{"compound": "bare TiN(100) vs. amorphous SiO2 (4.1 OH nm⁻²)", "system": "initial uptake of tricarbonyl(trimethylenemethane)ruthenium after the inhibitor butylphosphonic acid (100 Pa; a layer with a one-molecule gap in each cell wherever it stays), precursor pressure at the surface 10 Pa", "method": "transition-state theory on rev-vdW-DF2//r2SCAN+rVV10 (no better than guessing on published processes)", "remark": "this method missed its lab check on sticking probabilities; first steps on ideal surfaces, not a film's selectivity; one patch of a glass that a learned potential made; the reference surface relaxed to a lower form; the slab has a lower form; this approach missed its lab check on selectivity; uptake on SiO2 may be too high; uptake on TiN(100) may be too low", "log10 of the uptake rate on TiN(100) over that on SiO2 (150 °C)": -32.3, "log10 of the uptake rate on TiN(100) over that on SiO2 (250 °C)": -26.3, "log10 of the uptake rate on TiN(100) over that on SiO2 (350 °C)": -22.2}